DFT results

BaPdGa (P213, No. 198); r²SCAN; shear modulus: 10 GPa; Young's modulus: 27 GPa
MgAg6Sn (P4/mmm, No. 123); r²SCAN; shear modulus: 23 GPa; Young's modulus: 63 GPa